{"formula": "(0001)-oriented beta-Ge3N4 surface", "sg": "No. 176", "case": "slab thickness = 4.6 Å", "xc": "DFT (PBEsol)", "IP [eV]": 6.13}
{"formula": "In2O3", "sg": "Pbcn", "case": "(100) surface, 4.0 Å film", "xc": "vdW-DF-C09", "IP [eV]": 6.06, "measured": "In2O3 (Ia-3): ionisation energy 8.15 eV"}